* low-density a-InGaZnO$_4$ (ρ = 5.53 g/cm³), Zn atom (bonded to 4 O at 1.89 to 2.06 Å), defect-free, quenched sample 4: LAK on r2SCAN geometries (remark: such values missed their lab check; a learned potential made the glass) ⁶⁷Zn NQCC (C_Q) -21.5 MHz